Computed values

the aqueous cleavage of the Si-Si bond of Si(SiH3)F2-SiH3 (a cluster model of silicon) by water (helped by HF), 3 further explicit waters, etchant at 1 mol/L, associative path by PBE0-D3(BJ)/SMD//B3LYP-D4 (remark: this method missed its lab check; the change with temperature is unreliable) -> log10 of the Eyring rate per bond in s⁻¹ (80 °C, 1 mol/L of etchant) -2.8
the aqueous cleavage of the Si-N bond of Si(NH2)2F-NHSiH3 (a cluster model of silicon nitride) by water, 1 further explicit water, in pure water, associative path by LC-ωPBE-D3(BJ)/SMD//B3LYP-D4 (remark: this method missed its lab check; the change with temperature is unreliable; ωB97M-V's Si-N barriers are far below those from measured etch rates) -> log10 of the Eyring rate per bond in s⁻¹ (80 °C, in pure water) 1.3, log10 of the Eyring rate per bond in s⁻¹ (160 °C, in pure water) 1.9
the aqueous oxidation of the Si-Si bond of SiH2(OH)-SiH3 (a cluster model of silicon) by H2O2, 3 further explicit waters, etchant at 1 mol/L, multistep oxidation by PBE0-D3(BJ)/SMD//B3LYP-D4 (remark: this method missed its lab check; the change with temperature is unreliable) -> log10 of the Eyring rate per bond in s⁻¹ (80 °C, 1 mol/L of etchant) 0.5
Si-N bond scission by aqueous H3PO4 in Si(NH2)3-NHSi(OH)3 (a model cluster for Si3N4), microsolvated by 3 extra waters, 1 mol/L etchant, associative route by LC-ωPBE-D3(BJ)/SMD//B3LYP-D4 (remark: this method missed its lab check; the change with temperature is unreliable; probably overstates the barrier, as another protonated group would leave first; ωB97M-V's Si-N barriers are far below those from measured etch rates) -> log10 of the Eyring rate per bond in s⁻¹ (80 °C, 1 mol/L of etchant) 5.4, log10 of the Eyring rate per bond in s⁻¹ (160 °C, 1 mol/L of etchant) 6.5
acid hydrolysis of the In–N bond in the InN cluster model In(OH)F(H2O)-NHIn(OH)2(H2O) by aqueous H3O⁺, hydrolytic pathway, 1 M etchant, 3 added explicit waters by r2SCAN-D4/SMD//B3LYP-D4 (remark: this method missed its lab check; the change with temperature is unreliable; the metal has fewer neighbors than in many solids, so may react far more easily than its film; the metal may hold too few waters; ωB97M-V's barriers on metals are below measured ones; forms with a further bridge, which can be much lower, were left out) -> log10 of the Eyring rate per bond in s⁻¹ (80 °C, 1 mol/L of etchant) 2.3, log10 of the Eyring rate per bond in s⁻¹ (160 °C, 1 mol/L of etchant) 4.2
the aqueous cleavage of the Ga-O bond of Ga(OH)2(H2O)-OSn(OH)3 (a cluster model of an oxide of In, Ga, Zn or Sn, such as IGZO or ITO) by HF2⁻, 3 further explicit waters, etchant at 1 mol/L, a path on which the metal first binds the new group by r2SCAN-D4/SMD//B3LYP-D4 (remark: this method missed its lab check; the change with temperature is unreliable; the metal has fewer neighbors than in many solids, so may react far more easily than its film; the metal may hold too few waters; ωB97M-V's barriers on metals are below measured ones; forms with a further bridge, which can be much lower, were left out) -> log10 of the Eyring rate per bond in s⁻¹ (80 °C, 1 mol/L of etchant) 10.2
the aqueous cleavage of the In-O bond of In(OH)2(H2O)-OSi(OH)3 (a cluster model of a silicate of In) by acid hydrolysis with H3O⁺, 3 further explicit waters, etchant at 1 mol/L, hydrolysis by ωB97M-V/C-PCM//B3LYP-D4 (remark: this method missed its lab check; the change with temperature is unreliable; the metal has fewer neighbors than in many solids, so may react far more easily than its film; the metal may hold too few waters; ωB97M-V's barriers on metals are below measured ones; forms with a further bridge, which can be much lower, were left out) -> log10 of the Eyring rate per bond in s⁻¹ (80 °C, 1 mol/L of etchant) 5.3, log10 of the Eyring rate per bond in s⁻¹ (160 °C, 1 mol/L of etchant) 6.5
aqueous Si-O bond rupture in the Si(NH2)3-OSiH3 cluster model of Si oxynitride with HF2⁻ as the etching species, microsolvated by 3 extra waters, 1 mol/L etchant, associative route by ωB97M-V/C-PCM//B3LYP-D4 (remark: this method missed its lab check; the change with temperature is unreliable; probably overstates the barrier, as another protonated group would leave first) -> log10 of the Eyring rate per bond in s⁻¹ (80 °C, 1 mol/L of etchant) 1.4
aqueous-phase scission of the Si-C linkage by HF in the Si(CH3)3-CH3 cluster representing a low-κ SiCOH dielectric, 1 M etchant, +3 explicit H2O, direct reaction, no adduct formed by ωB97M-V/C-PCM//B3LYP-D4 (remark: this method missed its lab check; the change with temperature is unreliable) -> log10 of the Eyring rate per bond in s⁻¹ (80 °C, 1 mol/L of etchant) -14.5
aqueous Ga-O scission with H3PO4 as the etching species (Ga(OH)F(H2O)-OGa(OH)2(H2O) cluster for Ga2O3), explicit solvation by 3 further H2O, 1 mol dm⁻³ etchant, mechanism in which the metal first coordinates the new ligand by LC-ωPBE-D3(BJ)/SMD//B3LYP-D4 (remark: this method missed its lab check; the change with temperature is unreliable; the metal has fewer neighbors than in many solids, so may react far more easily than its film; the metal may hold too few waters; ωB97M-V's barriers on metals are below measured ones; forms with a further bridge, which can be much lower, were left out) -> log10 of the Eyring rate per bond in s⁻¹ (80 °C, 1 mol/L of etchant) 5.9, log10 of the Eyring rate per bond in s⁻¹ (160 °C, 1 mol/L of etchant) 7.2
the aqueous cleavage of the Si-N bond of SiH2(NH2)-NHSiH3 (a cluster model of hydrogen-rich nitride or polysilazane) by water, 3 further explicit waters, in pure water, associative path by ωB97M-V/C-PCM//B3LYP-D4 (remark: this method missed its lab check; the change with temperature is unreliable; ωB97M-V's Si-N barriers are far below those from measured etch rates) -> log10 of the Eyring rate per bond in s⁻¹ (80 °C, in pure water) -1.0, log10 of the Eyring rate per bond in s⁻¹ (160 °C, in pure water) 0.0
aqueous Si-Si bond breaking by H2O with the aid of 1,2-diaminoethane for silicon modeled as a Si(SiH3)2(OH)-SiH3 cluster, microsolvated by 3 extra waters, 1 mol/L etchant, associative route by PBE0-D3(BJ)/SMD//B3LYP-D4 (remark: this method missed its lab check; the change with temperature is unreliable) -> log10 of the Eyring rate per bond in s⁻¹ (80 °C, 1 mol/L of etchant) 5.4